Cr₄GaCuS₈ [No. 216], -1% strain applied along the [111] axis
functional: MACE-MPA-0 (machine-learned potential)
strain energy per atom: 0.618 meV atom⁻¹
uniaxial stress (+ tensile, − compressive): -1.103 GPa

WTa₂N₃ [No. 174], -2.25% strain along [0001], no Poisson relaxation
functional: PET-OMAD-S (machine-learned potential)
strain energy per atom: 11.74 meV atom⁻¹
uniaxial stress (+ tensile, − compressive): -15.50 GPa

cubic AlP, -1.5% strain applied along the [001] axis
functional: GFN1-xTB (tight binding)
strain energy per atom: 0.998 meV atom⁻¹
uniaxial stress (+ tensile, − compressive): -0.975 GPa

RuWO₄ [No. 65], (010) in-plane biaxial strain of +1%
functional: PET-MAD-S 1.6 (machine-learned potential)
strain energy per atom: 3.693 meV atom⁻¹
mean in-plane normal stress in the tension-positive convention: 5.341 GPa

Ruddlesden–Popper Ru₂Sr₃O₇ [No. 139], -4.5% strain applied along the [110] axis
functional: SevenNet-0 (machine-learned potential)
strain energy per atom: 10.81 meV atom⁻¹
uniaxial stress (+ tensile, − compressive): -5.785 GPa

Ag₂BaSe₂ [No. 139], (001) in-plane biaxial strain of -2%
functional: SevenNet-0 (machine-learned potential)
strain energy per atom: 4.558 meV atom⁻¹
mean in-plane normal stress in the tension-positive convention: -1.477 GPa

elpasolite InKRb₂F₆, (001) in-plane biaxial strain of +1.2%
functional: SevenNet-l3i5 (machine-learned potential)
strain energy per atom: 1.280 meV atom⁻¹
mean in-plane normal stress in the tension-positive convention: 0.820 GPa

ordered Ga₀.₅Al₀.₅N [No. 8], (001) plane strained biaxially by +2%, remaining dimensions unchanged
functional: SevenNet-l3i5+D3(BJ) (machine-learned potential)
strain energy per atom: 11.57 meV atom⁻¹
mean in-plane normal stress in the tension-positive convention: 8.131 GPa

trigonal SbI₃, (0001) in-plane biaxial strain of +0.5%
functional: PET-OMat-S+D3(BJ) (machine-learned potential)
strain energy per atom: 0.197 meV atom⁻¹
mean in-plane normal stress in the tension-positive convention: 0.144 GPa

BaCdBiF [P4/nmm], +2% uniaxial strain along [001]
functional: r2SCAN
strain energy per atom: 0.964 meV atom⁻¹
uniaxial stress (+ tensile, − compressive): 0.574 GPa

ordered AlP₀.₅As₀.₂₅Sb₀.₂₅ [No. 25], +3% strain applied along the [001] axis
functional: PBEsol
strain energy per atom: 4.655 meV atom⁻¹
uniaxial stress (+ tensile, − compressive): 2.254 GPa

ScSbSeTe₂, 2D slab, +2.4% equibiaxial in-plane strain
functional: PBE
strain energy per atom: 7.872 meV atom⁻¹
mean in-plane stress (σ_xx + σ_yy)/2 (negative in compression): 1.721 N/m

AgIn [P4/mmm], +0.5% biaxial strain in the (100) plane
functional: PET-OMat-S (machine-learned potential)
strain energy per atom: 0.117 meV atom⁻¹
mean in-plane normal stress in the tension-positive convention: 0.164 GPa

ordered Si₀.₅Ge₀.₂₅Sn₀.₂₅ [No. 115], (001) in-plane biaxial strain of -2.4%
functional: LDA
strain energy per atom: 11.42 meV atom⁻¹
mean in-plane normal stress in the tension-positive convention: -3.288 GPa

rutile HfO₂, +2.4% strain applied along the [100] axis
functional: PET-OMAD-S+D3(BJ) (machine-learned potential)
strain energy per atom: 2.443 meV atom⁻¹
uniaxial stress (+ tensile, − compressive): 3.104 GPa

ferberite (WFeO₄) [No. 13], +0.8% strain applied along the [001] axis
functional: PET-OMat-S (machine-learned potential)
strain energy per atom: 0.413 meV atom⁻¹
uniaxial stress (+ tensile, − compressive): 1.396 GPa